First-principles data

Task: estimate the r²SCAN result for cleavage along the (100) plane of cubic AlN in F-43m, No. 216 (interlayer spacing 1.09 Å at the cut, N termination on one face and Al on the other).
Answer: traction at a rigid opening displacement of 1.05 Å 70.9 GPa, traction at a rigid opening displacement of 1.4 Å 42.0 GPa, traction at a rigid opening displacement of 1.9 Å 14.4 GPa, traction at a rigid opening displacement of 2.6 Å 7.47 GPa and traction at a rigid opening displacement of 3.6 Å 1.06 GPa

Q: What does r²SCAN give for cleavage through a sheet of Ti on Ir sites in the (111) plane of Ir in Fm-3m (3.91 Ti per nm² or 1 per 4 primitive cells of the plane, neutral cell, cut between atomic planes 2.22 Å apart)?
A: The traction at a rigid opening displacement of 0.25 Å is 36.6 GPa, the traction at a rigid opening displacement of 0.45 Å is 43.0 GPa, the traction at a rigid opening displacement of 0.65 Å is 40.3 GPa, the traction at a rigid opening displacement of 0.9 Å is 32.5 GPa, the traction at a rigid opening displacement of 1.4 Å is 17.1 GPa and the traction at a rigid opening displacement of 2.2 Å is 4.92 GPa.

Task: estimate the r²SCAN result for cleavage along the (100) plane of cubic RhSi in P213, No. 198 (B20 prototype, cleavage between layers separated by 1.43 Å, symmetric mixed Rh/Si termination).
Answer: traction at a rigid opening displacement of 0.15 Å 15.5 GPa, traction at a rigid opening displacement of 0.3 Å 22.8 GPa, traction at a rigid opening displacement of 0.45 Å 25.1 GPa, traction at a rigid opening displacement of 0.6 Å 24.5 GPa, traction at a rigid opening displacement of 0.8 Å 21.4 GPa and traction at a rigid opening displacement of 1.05 Å 16.5 GPa

Q: What does r²SCAN give for cleavage along the (100) plane of cubic Ir3Ta in Pm-3m, No. 221 (L1₂, split between a mixed Ir+Ta plane and a pure Ir plane 1.95 Å apart)?
A: The traction at a rigid opening displacement of 1.4 Å is 28.5 GPa, the traction at a rigid opening displacement of 1.9 Å is 14.2 GPa, the traction at a rigid opening displacement of 2.6 Å is 4.92 GPa and the traction at a rigid opening displacement of 3.6 Å is 1.07 GPa.